Computed values

monoclinic Zr₈C₃N₅ (C2/m, #12), ordered C2/m structure with 54% unlike-atom pairs; RPBE (remark: doubtful: it includes the strain energy of another functional's geometry); energy relative to the Cm order -10.13 meV/atom
triclinic Nb₄As₃P (P1, #1), ordered P1 structure with 50% unlike-atom pairs; vdW-DF-cx (remark: doubtful: it includes the strain energy of another functional's geometry); energy relative to the Cm order 5.269 meV/atom
InGaAlSb3 (P1), Imm2 order; PET-OMAD-S (machine-learned potential); energy relative to the Cm order 0.035 meV/atom
triclinic InGa₃AlN₅ (P1, #1), ordered P1 structure with 60% unlike-atom pairs; GGA-PBE; energy relative to the Cm order 11.14 meV/atom
monoclinic In₂GeSiO₇ (C2/m, #12), ordered C2/m structure with 100% unlike-atom pairs; GGA-PBE; energy relative to the Cm order 0.498 meV/atom
monoclinic Pt₂SeTe₃ (Pm, #6); WC (remark: doubtful: it includes the strain energy of another functional's geometry); energy relative to the Cm order -1.160 meV/atom
triclinic SnGeBi₂Te₅ (P1, #1), ordered P1 structure with 56% unlike-atom pairs; GGA-PBEsol; energy relative to the Cm order -0.510 meV/atom
monoclinic ScAlN₂ (C2/m, #12); r²SCAN+D3(BJ); energy relative to the Cm order -17.38 meV/atom
triclinic GeSiN₂O (P1, #1), ordered P1 structure with 62% unlike-atom pairs; PW91 (remark: doubtful: it includes the strain energy of another functional's geometry); energy relative to the Cm order -5.071 meV/atom
monoclinic Zn₂VAsO₇ (C2/m, #12), ordered C2/m structure with 0% unlike-atom pairs; r²SCAN (remark: doubtful: it includes the strain energy of another functional's geometry); energy relative to the Cm order 11.48 meV/atom
triclinic Sn₂Sb₂Te₅ (P-1, #2), ordered P-1 structure with 39% unlike-atom pairs; GGA-PBEsol; energy relative to the Cm order 4.848 meV/atom
monoclinic GaAlAs₂ (Pm, #6); SevenNet-l3i5+D3(BJ) (machine-learned potential); energy relative to the Cm order 0.012 meV/atom
Sn5Ge3O8 (P4mm), P4mm order with 33% unlike pairs; rVV10; energy relative to the Cm order 4.190 meV/atom
triclinic Ge₂Sb₂Te₅ (P1, #1), ordered P1 structure with 44% unlike-atom pairs; GGA-PBEsol (remark: doubtful: it includes the strain energy of another functional's geometry); energy relative to the Cm order -2.300 meV/atom
trigonal WMoN₂ (P-3m1, #164); PET-MAD-S 1.6 (machine-learned potential) (remark: doubtful: the cells may differ in a second way, such as a distortion that only some of them made, so their differences needn't come from the stated change); energy relative to the Cm order 41.49 meV/atom
Zn4S2SeTe (P1), P1 order with 50% unlike pairs; HSE03 (remark: doubtful: it includes the strain energy of another functional's geometry); energy relative to the Cm order 6.550 meV/atom